Calculated properties

With WC, we obtain for monoclinic lutetium scandium oxide (C2/m) (remark: doubtful) an effective mass of electrons of 1.66 mₑ.